First-principles data

* GeSi2 (P3m1, trigonal): GW (G0W0@PBE) theoretical minimum direct energy gap 1.871 eV
* YBiIn2O6 (P-3m1, trigonal): r2SCAN meta-GGA theoretical minimum direct energy gap 2.662 eV
* Ba2LaTaO6 (R-3), -2.25% uniaxial strain along [0001], other dimensions held: HSE06@PBE theoretical minimum direct energy gap 5.516 eV
* SnHf2N4 (Imma, orthorhombic): PBE0@PBE theoretical minimum direct energy gap 3.478 eV
* SnSiO4 (Cmmm, orthorhombic): HSE06@PBE theoretical minimum direct energy gap 4.036 eV
* Zn2HfSnO6 (R3, rhombohedral), uniaxially strained by -0.5% along [11-20]: HSE06@PBE theoretical minimum direct energy gap 4.569 eV
* HfZr2TiSe8 (P2/m, monoclinic), +1% (100) biaxial strain: r2SCAN meta-GGA theoretical minimum direct energy gap 0.408 eV
* ScInO3 (R32, rhombohedral), at p = 6 GPa: optB88-vdW theoretical minimum direct energy gap 3.345 eV
* Cs2Te3 (Cmc21, orthorhombic): r2SCAN meta-GGA theoretical minimum direct energy gap 0.901 eV
* KAgO (I4/mmm, tetragonal): PBE+D3(BJ) theoretical minimum direct energy gap 1.608 eV
* SnGeO4 (Cmmm, orthorhombic), uniaxially strained by +3% along [001]: mBJ theoretical minimum direct energy gap 2.694 eV
* In2AlAsSb2 (P3m1, trigonal), +2% (0001) biaxial strain: r2SCAN meta-GGA (remark: doubtful: the gap is so narrow that the bands may be crossed or inverted) theoretical minimum direct energy gap 0.065 eV